First-principles data

## amorphous InGaZnO4 quenched at 270 K/ps, Zn atom (bonded to 4 O and 1 H; to 4 O without the defect; 2.02 Å from the defect) at interstitial H (charge -1; as H on metal; nearest metals Zn at 1.6 Å, Zn at 2.0 Å, In at 2.7 Å, Ga at 2.8 Å and Zn at 3.1 Å)
r2SCAN results
remark: such values missed their lab check; a learned potential made the glass; usually not the lowest form at this charge; includes a lasting rearrangement of the glass
⁶⁷Zn quadrupolar coupling constant C_Q: -31.6 MHz
electric-field-gradient (EFG) asymmetry η: 0.33

## a-In-Zn-O (cation ratio In:Zn = 1:3), Zn atom (bonded to 4 O; 3.43 Å from the defect) at an O vacancy holding one H (charge -1; as H on metal; the missing O was bonded to 4 Zn; nearest metals Zn at 1.3 Å, Zn at 1.7 Å, Zn at 1.7 Å, Zn at 2.8 Å and In at 3.3 Å)
r2SCAN results
remark: such values missed their lab check; a learned potential made the glass; it may ionize in a larger cell; metals trap two of the electrons, and in HSE06 such forms are almost never as stable as charge +1; includes a lasting rearrangement of the glass
⁶⁷Zn quadrupolar coupling constant C_Q: 26.7 MHz
electric-field-gradient (EFG) asymmetry η: 0.22

## a-In–Ga–Zn–O with cation ratio In:Ga:Zn = 2:1:1, Zn atom (bonded to 4 O; 3.58 Å from the defect) at an O vacancy (charge +2; the missing O was bonded to 1 In and 2 Ga; nearest metals Ga at 2.3 Å, In at 2.5 Å, Ga at 2.6 Å, In at 3.1 Å and In at 3.6 Å)
HSE06 on r2SCAN geometries results
remark: such values missed their lab check; a learned potential made the glass
⁶⁷Zn quadrupolar coupling constant C_Q: 33.3 MHz

## amorphous In-Ga-Zn oxide (In:Ga:Zn = 1:3:6), Zn atom (bonded to 4 O; 3.90 Å from the defect) at an O vacancy (charge +2; the missing O was bonded to 1 Ga and 3 Zn; nearest metals Ga at 2.1 Å, Zn at 2.4 Å, Zn at 2.4 Å, Zn at 2.6 Å and Zn at 2.9 Å)
HSE06 on r2SCAN geometries results
remark: such values missed their lab check; a learned potential made the glass; includes a lasting rearrangement of the glass
⁶⁷Zn quadrupolar coupling constant C_Q: -34.4 MHz